Calculated properties

r2SCAN with HSE06 band edges run on monoclinic LiTlNd2Mo4O16 (space group C2/c, no. 15), H in an interstitial position, in the growth that favours it most finished: formation energy with the Fermi level at midgap = 0.51 eV